Computed values

Al2MgO4 [#227] (spinel structure, in shear on (111) along [-1-12], other stresses relaxed) was studied in PBEsol (remark: the same calculation in r2SCAN missed its lab check; in r2SCAN an instability sets in before the peak), where its ideal shear strength (first peak of the true stress) equals 19.4 GPa. Within HSE06 on r2SCAN geometries, CuI [#216] (in shear on (111) along [-1-12], other stresses relaxed) (remark: the same calculation in r2SCAN missed its lab check) is found to have an ideal shear strength (estimated at r2SCAN's peak strain) of 3.68 GPa. Within r2SCAN, Mo2C [Pbcn] (ζ-Fe2N-type structure, axes a < c < b, in shear on (100) along [001], other stresses relaxed) (remark: this method missed its lab check) is found to have an ideal shear strength (first peak of the true stress) of 20.9 GPa and a ratio of the ideal strength to the shear modulus of 0.118. An ordered substitutional alloy with Mg occupying 1/8 of the In sites in InP [#216] (neutral In7MgP8 cell of symmetry F-43m, in shear on (111) along [11-2], other stresses relaxed) was studied in HSE06 on r2SCAN geometries (remark: not checked against measurements; earlier instabilities weren't tested), where its ideal shear strength (estimated at r2SCAN's peak strain) equals 4.20 GPa. WS2 [#194] (2H polytype, in shear on (0001) along [1-100], other stresses relaxed) was studied in optB88-vdW (remark: the same calculation in r2SCAN+rVV10 missed its lab check; the crystal gives way abruptly), where its ideal shear strength (first peak of the true stress) equals 0.49 GPa. InAs [#216] (in shear on (110) along [1-10], other stresses relaxed) was studied in RPBE (remark: the same calculation in r2SCAN missed its lab check; another distortion may set in much earlier), where its ideal shear strength (first peak of the true stress) equals 4.04 GPa. Within r2SCAN, AlRh [#221] (in shear on (110) along [1-11], other stresses relaxed) (remark: this method missed its lab check) is found to have an ideal shear strength (first peak of the true stress) of 14.3 GPa and a ratio of the ideal strength to the shear modulus of 0.122.